Compound, Symmetry, System, Method, Remark, Energy of the overall reaction per atom removed [eV]
fluorinated α-Al2O3 (0001) surface with an F coverage of 15.3 nm⁻², -, "reaction Al* + 3 F* + C2H6(g) → Al vacancy + AlF2(C2H5)(g) + HF(g) at a top Al atom (originally bonded to 3 O and 3 F), surface unit cell of 1.37 nm²", HSE06-D3(BJ)//r²SCAN+rVV10, r2SCAN+rVV10 missed its lab check on which materials etch, 6.33
(0001) LaF3, -, "reaction La* + 3 F* + 3 Sn(acac)2(g) → La vacancy + La(acac)3(g) + 3 SnF(acac)(g) at a top La atom (originally bonded to 9 F), surface unit cell of 1.33 nm²", rev-vdW-DF2//r²SCAN+rVV10, r2SCAN+rVV10 missed its lab check on which materials etch, 4.09
CoCl2 (bulk), R-3m, etch reaction CoCl2(s) + 2 CH3CN(g) → CoCl2(CH3CN)2(g), HSE06-D3(BJ)//r²SCAN+rVV10, only r2SCAN+rVV10 has a lab check's verdict, 0.60
HfF4 (bulk), C2/c, etch reaction HfF4(s) + 2 HNMe2(g) → HfF2(NMe2)2(g) + 2 HF(g), rev-vdW-DF2//r²SCAN+rVV10, only r2SCAN+rVV10 has a lab check's verdict, 4.14
glassy HfOF2, -, "reaction Hf* + 4 F* + 3 CH4(g) → Hf vacancy + HfF(CH3)3(g) + 3 HF(g) at a top Hf atom (originally bonded to 6 F), surface unit cell of 1.39 nm²", rev-vdW-DF2//r²SCAN+rVV10, r2SCAN+rVV10 missed its lab check on which materials etch; one site of one small amorphous model, 9.31
bixbyite-structure Y2O3(111) fluorinated to 3.1 F per nm², -, "reaction Y* + 3 F* + HCOOH(g) → Y vacancy + YF2(HCOO)(g) + HF(g) at a top Y atom (originally bonded to 3 O and 3 F), surface unit cell of 1.94 nm²", rev-vdW-DF2//r²SCAN+rVV10, r2SCAN+rVV10 missed its lab check on which materials etch, 7.52
AlF3 (bulk), R-3c, etch reaction AlF3(s) + HBr(g) → AlF2Br(g) + HF(g), rev-vdW-DF2//r²SCAN+rVV10, only r2SCAN+rVV10 has a lab check's verdict, 3.07
ScF3(100) at its sixfold site, -, "reaction Sc* + 3 F* + Al(CH3)3(g) → Sc vacancy + ScF2(CH3)(g) + AlF(CH3)2(g) at a top Sc atom (originally bonded to 6 F), 1.62 nm² cell", rev-vdW-DF2//r²SCAN+rVV10, r2SCAN+rVV10 missed its lab check on which materials etch; includes a rearrangement of the surface; the vacancy's form may be peculiar to r2SCAN+rVV10, 4.86
LiF (bulk), Fm-3m, etch reaction LiF(s) + NH3(g) → LiF(NH3)(g), ωB97M-V//r²SCAN+rVV10, only r2SCAN+rVV10 has a lab check's verdict, 2.06
(10-14) MgCl2, -, "reaction Mg* + 2 Cl* + Hhfac(g) → Mg vacancy + MgCl(hfac)(g) + HCl(g) at a top Mg atom (originally bonded to 5 Cl), surface unit cell of 1.56 nm²", ωB97M-V//r²SCAN+rVV10, r2SCAN+rVV10 missed its lab check on which materials etch, 2.69
fluorinated rutile SnO2(110) (9.3 F/nm²), -, "reaction Sn* + 4 F* + Hhfac(g) → Sn vacancy + SnF3(hfac)(g) + HF(g) at a top Sn atom (originally bonded to 5 O and 1 F), surface unit cell of 1.29 nm²", ωB97M-V//r²SCAN+rVV10, r2SCAN+rVV10 missed its lab check on which materials etch; sensitive to the slab's thickness, 5.79
pristine MgO(100) surface, -, "reaction Mg* + 2 Hhfac(g) → Mg vacancy holding 2 H + Mg(hfac)2(g) at a top Mg atom (originally bonded to 5 O), surface unit cell of 1.41 nm²", ωB97M-V//r²SCAN+rVV10, r2SCAN+rVV10 missed its lab check on which materials etch, -0.38